| Crystal | Case | Theory | Remark | Result |
|---|---|---|---|---|
| amorphous In-Ga-Zn oxide (In:Ga:Zn = 5:1:6) | O atom (bonded to 2 In and 2 Zn; 2.93 Å from the defect) at an O vacancy (charge 0; the missing O was bonded to 4 Zn; nearest metals Zn at 1.5 Å, Zn at 1.6 Å, Zn at 1.7 Å, Zn at 2.9 Å and Zn at 3.2 Å) | HSE06 on r2SCAN geometries | such values missed their lab check; a learned potential made the glass | C_Q (e²qQ/h) of ¹⁷O -1.79 MHz |
| amorphous LaAlO3 | reaction Al-O + CH3OH → Al-OCH3 + H-O of one molecule with one Al-O bond, at one 1.72 Å bond picked for a low transition state, with the attacked Al bonded to 4 O, and the leaving O to 1 Al and 2 La at angles of 103° and 143° to the bond | PBE0-D3(BJ) on r2SCAN+rVV10 geometries | barely checked against measurements; a learned potential made the glass; other bonds change too; probably about 0.2 eV too low, to judge by coupled cluster on molecules; the search is unsure in glasses with a metal; the attacked bond doesn't fully break; a higher saddle may lie on the way | transition-state energy relative to the gas-phase molecule and pristine glass 0.60 eV |